Calculated properties

Cl at the asymmetric 35.4° grain boundary (1 -4 1)/(-11 -4 5) (Σ27) in L12 Al3Sc, lowest-lying configuration found, 1.88 solute atoms nm⁻² | r²SCAN (remark: the solute changed the boundary's structure; a lower structure may exist) | shortest Cl-Al distance 2.27 Å | mean Voronoi volume of the Cl solute atoms 22.3 Å³